With DFT (LDA), we obtain for InCo<sub>7</sub> (Fm-3m, no. 225) a magnetic moment of 1.20 μB per atom. With DFT-r2SCAN, we obtain for ErIrSi3 (I4mm) (+1.6% uniaxial strain along [001], other dimensions held) a magnetic moment of 0.52 μB per atom. With optB86b-vdW+U+SOC, we obtain for A-gadolinium oxide a magnetic moment of 2.78 μB per atom. With rMS-RPBEl, we obtain for MnGeSb<sub>2</sub>O<sub>8</sub> (Cmmm, no. 65) (remark: not the ground state) a magnetic moment of 0.40 μB per atom. Calculations on cubic double perovskite NbCrSr<sub>2</sub>O<sub>6</sub> (spins antiparallel between neighbouring (001) planes) with DFT-HSE06 yield a magnetic moment of 0.00 μB per atom. With DFT-HSE06, we obtain for BiMn<sub>2</sub>Na<sub>3</sub>O<sub>6</sub> (C2, no. 5) (+2.25% biaxial (001) strain at constant perpendicular cell length) a magnetic moment of 0.00 μB per atom. Calculations on PtFe<sub>4</sub>Hf (F-43m, no. 216) (noncollinear tetrahedral spin configuration) with DFT (LDA) yield a magnetic moment of 0.00 μB per atom. With HLE16, we obtain for RuLa<sub>2</sub>LiO<sub>6</sub> (C2/m, no. 12) ((001) in-plane biaxial strain of -1.2%) a magnetic moment of 0.30 μB per atom.